DFT results

DD-RSH-CAM gives a Li_Be center in BeCd₄S₅ (space group I4̄, tetragonal) a transition level ε(+/-) measured from the VBM of 0.83 eV and a transition level ε(+/-) measured down from the CBM of 2.31 eV. DFT (r2SCAN) predicts that RhMgDy₄ (100) (space group F4̄3m, cubic) (terminated by 4 Dy, with Dy and 2 Mg beneath and, on the other side, Dy-terminated, with 2 Mg beneath) has an average surface formation energy of 1.18 J m⁻² and an average isotropic surface stress (positive = tensile) of 0.5 N/m. DFT (r2SCAN) predicts that Zr₃Si (001) (space group P4₂/n, tetragonal) (Zr-terminated, with Zr and ZrSi beneath) has a mean in-plane tensile surface stress of 1.7 N/m. r2SCAN with HSE06 band edges gives Li on Ca's site in CaZrGeO5 (space group P-1) (remark: further charges may be stable) a zero-phonon line (ZPL) for electron capture at q = 0 of 4.21 eV, a reorganization energy for electron capture by the q = 0 defect of 1.55 eV, a mean phonon energy ħω for electron capture at q = 0 of 54 meV, a lower limit on the Huang–Rhys factor for electron capture by a center of charge 0 of 28.5, a classical energy barrier to non-radiative electron capture by the defect in charge state 0 of 1.15 eV and a peak emission energy Eem for electron capture at charge 0 (if radiative) of 2.66 eV. r2SCAN+rVV10 with HSE06 band edges predicts that a Br_Se center in ScYSe₃ (space group C2/m, monoclinic) (4i site at (0.25, 0, 0.74), under the growth conditions most favorable for the defect) has a defect formation energy E^f for a mid-gap Fermi level of -0.35 eV. RPA+ on HSE06's orbitals gives W migration by the interstitial mechanism in Al2O3 (corundum, charge +2, unpaired electrons: 2) (remark: 1 of the search's elastic bands or relaxations gave no result, which could hide a lower path; this method missed its lab check) a migration barrier along [0 0 1] of 3.93 eV. DFT (r2SCAN) gives the (110) surface of FePdTeO6 (space group P42nm) (ending in half a plane of O over 2 O and, on the other side, ending in half a plane of O over 3 O) an average surface formation energy of 0.81 J m⁻², an offset of the empty surface band minimum below the bulk CBM of 0.19 eV and an average isotropic surface stress (positive = tensile) of 2.1 N/m. hybrid DFT (HSE06) predicts that C on O's site next to Ca on Ga's site in beta-Ga2O3 (space group C2/m) has a binding energy Eb (C_O• + Ca_Ga′ ⇌ (C_O–Ca_Ga)×, energy cost of separating the pair) of 0.77 eV and a binding energy Eb (C_O′ + Ca_Ga′ ⇌ (C_O–Ca_Ga)′′, energy cost of separating the pair) of -1.01 eV. r2SCAN with HSE06 band edges predicts that a Laᵢ center in lanthanum orthovanadate (space group P2₁/c, monoclinic) has a zero-phonon line energy E_ZPL for capture of a hole by the defect with charge +2 of 3.38 eV, a lattice relaxation energy for hole capture by the +2 charge state of 0.82 eV, an emission peak energy for radiative hole capture in charge state +2 of 2.56 eV and an emission FWHM at 300 K for hole capture in charge state +2 of 0.59 eV. r2SCAN+rVV10 with HSE06 band edges gives an Al_Ge center in germanium(II) oxide (space group Pca2₁, orthorhombic) a zero-phonon line energy E_ZPL for capture of a hole by the defect with charge -1 of 1.44 eV, a lattice relaxation energy for hole capture by the -1 charge state of 1.05 eV, an average phonon energy for hole capture in charge state -1 of 28 meV and a classical barrier for nonradiative hole capture in charge state -1 of 0.04 eV. r2SCAN with HSE06 band edges gives W on Si's site in 3C-SiC (space group F-43m) an emission FWHM at 300 K for hole capture in charge state +1 of 0.38 eV. r2SCAN with HSE06 band edges predicts that a Br_Se center in HfCu₂Se₃ (space group C2/m, monoclinic) (Wyckoff position 4i (0.42, 0, 0.65)) has a transition level ε(+/0) measured from the VBM of 1.21 eV and a transition level ε(+/0) measured down from the CBM of 0.06 eV. DFT (r2SCAN) gives the (11-20) surface of Ba2LaSbO6 (space group R-3) (ending in half a plane of O over O) a surface energy σ of 1.03 J m⁻². r2SCAN with HSE06 band edges predicts that an Oᵢ center in calcium chloride hydroxide (space group P6₃mc, hexagonal) (under the most favorable growth conditions for the defect) has a defect formation energy at the valence band maximum (q = +1) of 1.46 eV, a defect formation energy at the valence band maximum (q = 0) of 2.43 eV, a defect formation energy at the valence band maximum (q = -1) of 5.66 eV and a defect formation energy at the valence band maximum (q = -2) of 9.25 eV. r2SCAN+rVV10 with HSE06 band edges gives a Co_Zn center in wurtzite zinc telluride (space group P6₃mc, hexagonal) a transition level ε(0/-) measured from the VBM of 1.36 eV and a transition level ε(0/-) measured down from the CBM of 0.99 eV. r2SCAN+rVV10 with HSE06 band edges predicts that a Mg_Cd center in CdMgGe₂As₄ (space group I4̄, tetragonal) (under the most favorable growth conditions for the defect) has a defect formation energy at the valence band maximum (q = 0) of 0.03 eV and a defect formation energy at the valence band maximum (q = -1) of 2.05 eV. r2SCAN+rVV10 with HSE06 band edges predicts that a V_Se center in Ga₄Se₃S (space group P6₃mc, hexagonal) (2a position with (x, y, z) = (0, 0, 0.36)) has a transition level ε(0/-) measured from the VBM of 1.25 eV, a transition level ε(0/-) measured down from the CBM of 0.73 eV, a transition level ε(-/2-) measured from the VBM of 1.47 eV and a transition level ε(-/2-) measured down from the CBM of 0.51 eV. DFT (r2SCAN) gives an isolated Nb solute atom in diplatinum silicide (space group I4/mmm, tetragonal) (remark: it replaces Si) a solution energy at the solubility limit of 1.87 eV and a volume change of 10.2 Å³ per solute atom. hybrid DFT (HSE06) predicts that a Gd_Ti center in TiAl₄O₈ (space group C2/m, monoclinic) (remark: further charges may be stable; 4f levels left out) has a transition level ε(0/-) measured from the VBM of 1.01 eV and a transition level ε(0/-) measured down from the CBM of 3.17 eV. r2SCAN+rVV10 gives a random alloy of As2S1.5Se1.5 (space group P21/c) a mixing energy of 3.1 meV/atom, a regular-solution interaction parameter of 0.020 eV per shared site, a theoretical density of 4.21 g/cm3 and a V/V_Vegard − 1 of 0.3 %. hybrid DFT (HSE06) gives a La_Ba center in Ba₂AsSe₃Br (space group Pnma, orthorhombic) (Wyck. 4c, x/a = 0.16, y/b = 0.25, z/c = 0.69) a transition level ε(+/-) measured from the VBM of 2.04 eV and a transition level ε(+/-) measured down from the CBM of 0.56 eV. r2SCAN with HSE06 band edges gives a Sb_Te center in Bi₂TeO₆ (space group P2₁/c, monoclinic) (at the chemical potentials of the host's decomposition phases) a defect formation energy E^f for a mid-gap Fermi level of 0.68 eV. DFT (r2SCAN) gives an isolated Cu solute atom in dichromium boride (space group Fddd, orthorhombic) (remark: it replaces Cr; with a chemical potential of 0.0 eV for the replaced atom) a heat of solution with respect to the pure elemental solute of 1.20 eV. r2SCAN with HSE06 band edges predicts that a N_O center in Bi₃Ag₂₅O₁₈ (space group P3̄, trigonal) (6g site at fractional coordinates 0.08, 0.17, 0.7, in equilibrium with the competing phases the host would decompose into) has a defect formation energy at the valence band maximum (q = +1) of 3.16 eV and a defect formation energy at the valence band maximum (q = -1) of 4.97 eV.